Computed values

Formula; System; Functional; Remark; Result
perovskite BaTiO3 with 2 Ca for Ba and 2 Hf for Ti in 8 formula units; one quasi-random cell, stress-free, space group Cm, pseudocubic axes a ≤ b ≤ c, single domain at 0 K and fixed strain; r2SCAN+rVV10 with PBEsol's Born charges and ε∞; "this method missed its lab check; the field probably drives it into or near another form; the cell is polar, so this may be a frozen ferroelectric's response"; "dielectric constant along b between fields of ±1 MV/cm 146; induced dipole moment per unit volume along b at 1 MV/cm (dielectrically stiffer sense) 4.53 μC/cm2; stored energy density at 1 MV/cm along the b axis for the stiffer field polarity 2.16 J/cm³; induced polarisation along the b axis at 1 MV/cm (softer polarity) 21.09 μC/cm2; ESD at 1 MV/cm along b (softer bias polarity) 11.59 J/cm³"
a (001) superlattice of perovskite SrTiO3 and SrZrO3; 1 and 3 cation planes in turn, stress-free, space group Pc, pseudocubic axes a ≤ b, single domain at 0 K and fixed strain; LDA; "not checked against measurements; the cell is polar, so this may be a frozen ferroelectric's response; omits the quantum motion that keeps real SrTiO3 non-polar"; "cross-plane relative permittivity ε_r between applied fields of ±1 MV/cm 46.0; P_ind at 1 MV/cm along the stacking direction, stiffer sense 3.97 μC/cm2; U at 1 MV/cm along the stacking direction, stiffer polarity 1.98 J/cm³; polarization change ΔP from a field of 1 MV/cm perpendicular to the layers, in the softer sense 4.01 μC/cm2; stored energy density at 1 MV/cm applied perpendicular to the layers, softer field sense 2.01 J/cm³"
Ruddlesden-Popper Sr4Sn3O10; stress-free, space group P21/c, the ideal Ruddlesden-Popper cell's axes a ≤ b, single domain at 0 K and fixed strain; r2SCAN+rVV10 with PBEsol's Born charges and ε∞; "not checked against measurements; the Ruddlesden-Popper cell can't hold tilts that may lower it"; "dielectric constant along b between fields of ±1 MV/cm 17.3; field-induced polarization along b at 1 MV/cm 1.44 μC/cm2; dielectric energy density at an applied field of 1 MV/cm in the b direction 0.72 J/cm³"
anatase TiO2 with 1 Y for Ti and 1 V for Ti in 16 formula units; lowest arrangement found, stress-free, space group P1, the ideal anatase cell's axes a ≤ b, single domain at 0 K and fixed strain; r2SCAN+rVV10 with PBEsol's Born charges and ε∞; "this method missed its lab check; seems to include a switch that may be irreversible; the cell is polar, so this may be a frozen ferroelectric's response"; "dielectric constant along b between fields of ±1 MV/cm 79.9; induced dipole moment per unit volume along b at 1 MV/cm (dielectrically stiffer sense) 4.48 μC/cm2; stored energy density at 1 MV/cm along the b axis for the stiffer field polarity 2.19 J/cm³; induced polarisation along the b axis at 1 MV/cm (softer polarity) 9.50 μC/cm2; ESD at 1 MV/cm along b (softer bias polarity) 2.63 J/cm³"
a (100) superlattice of anatase TiO2 and SiO2; 2 and 2 cation planes in turn, stress-free, space group P2/m, the ideal anatase cell's axes, single domain at 0 K and fixed strain; LDA; the same calculation in r2SCAN+rVV10 missed its lab check; "cross-plane relative permittivity ε_r between applied fields of ±1 MV/cm 11.7; induced dipole moment per unit volume perpendicular to the layers at 1 MV/cm 0.95 μC/cm2; energy storage density (ESD) for a cross-plane field of 1 MV/cm 0.48 J/cm³"
a (100) superlattice of anatase TiO2 and SnO2; 2 and 1 cation planes in turn, stress-free, space group Imma, the ideal anatase cell's axes, single domain at 0 K and fixed strain; GGA-PBEsol; the same calculation in r2SCAN+rVV10 missed its lab check; "cross-plane relative permittivity ε_r between applied fields of ±1 MV/cm 40.5; induced dipole moment per unit volume perpendicular to the layers at 1 MV/cm 3.50 μC/cm2; energy storage density (ESD) for a cross-plane field of 1 MV/cm 1.75 J/cm³"
perovskite SrZrO3 with 1 Zr replaced by Ge in a supercell of 8 formula units; fully relaxed, space group P-1, pseudocubic a ≤ b ≤ c, single-domain response at constant strain, 0 K; r2SCAN+rVV10 with PBEsol's Born charges and ε∞; not checked against measurements; "ε_r along a between E = −1 and +1 MV/cm 38.0; field-induced polarization along a at 1 MV/cm 3.27 μC/cm2; energy storage density at 1 MV/cm along the a axis 1.64 J/cm³"
rocksalt-structured MgO/ZnO superlattice with (110) interfaces; 3 and 1 cation planes in turn, stress-free, space group Pmmm, pseudocubic axes a ≤ b, single domain at 0 K and fixed strain; LDA; "not checked against measurements; r2SCAN+rVV10 misses the rise in permittivity seen in real (Be,Mg)O films"; "cross-plane relative permittivity ε_r between applied fields of ±1 MV/cm 11.5; induced dipole moment per unit volume perpendicular to the layers at 1 MV/cm 0.93 μC/cm2; energy storage density (ESD) for a cross-plane field of 1 MV/cm 0.46 J/cm³"